Simulation summary

| Crystal | System | Functional | Remark | Result |
|---|---|---|---|---|
| Mg substituting for Cu at the coincidence interface of Al-terminated θ-CuAl2(001) with two sheets of graphene | one solute atom per 1.08 nm², matched at 3:20 surface cells, rotated by 15°, graphene strained by 3.5% and -0.4% | r²SCAN+rVV10 | not checked against measurements; an idealized interface, with no sites tried inside the graphene; a lower, rearranged form isn't counted; may depend strongly on the coverage; a lower, rearranged form on a fracture surface isn't counted | free-surface segregation energy from a substitutional site in bulk CuAl2 (negative if bound) (solute on the graphene fracture surface) 1.14 eV |
| Sn substituting for Cu at the coincidence interface of Al-terminated θ-CuAl2(001) with TiN(001) | one solute atom per 0.72 nm², matched at 1:4 surface cells, rotated by 0°, TiN strained by 0.3% and 0.3% | r2SCAN | not checked against measurements; an idealized interface, with no sites tried inside the TiN | E_seg^FS, substitutional solute from bulk CuAl2 to the CuAl2 fracture surface (negative = bound) -1.61 eV |
| Mn substituting for Cu at the coincidence interface of Al-terminated θ-CuAl2(001) with Ti(0001) | one solute atom per 1.08 nm², matched at 3:15 surface cells, rotated by 15°, Ti strained by 0.1% and -3.6% | r2SCAN | not checked against measurements; an idealized interface, with no sites tried inside the Ti; the partner has distorted; the host has moments that may be an artifact; the interface was relaxed in a higher electronic state; the conductor would break within itself first; the fracture surfaces are metastable | E_seg^FS from substitutional bulk CuAl2 to the Ti fracture surface (negative = favorable) 0.52 eV |
| P substituting for Al at the coincidence interface of Al-terminated θ-CuAl2(001) with N-terminated WC-type TaN(0001) | one solute atom per 1.08 nm², matched at 3:15 surface cells, rotated by 15°, TaN strained by 0.1% and -3.7% | r2SCAN | not checked against measurements; an idealized interface, with no sites tried inside the TaN; may depend strongly on the coverage; the conductor would break within itself first; the fracture surfaces are metastable | E_seg^FS, substitutional solute from bulk CuAl2 to the CuAl2 fracture surface (negative = bound) -1.74 eV |